Q: What does PBEsol give for FeNi2 (space group P-3m1)?
A: The average DOS within approximately ±0.4 eV of the Fermi level is 1.107 states/eV per atom, the spin polarisation in the vicinity of the Fermi level is -39.73 % and the largest on-site spin moment is 2.488 μ_B.

Q: What does optB88-vdW give for Ni₄RhTa (space group F4̄3m)?
A: The average DOS within approximately ±0.4 eV of the Fermi level is 1.210 states/eV per atom.

Q: What does PBEsol give for substitutional Ti on the Zr site (Ti_{Zr}) in Zr₂HfScN (space group P2/m) (1 in 12)?
A: The average DOS within approximately ±0.4 eV of the Fermi level is 0.898 states/eV per atom.

Task: estimate the HSE06 result for Hf₅Se₄ (space group I4/m).
Answer: average DOS within approximately ±0.4 eV of the Fermi level 0.362 states/eV per atom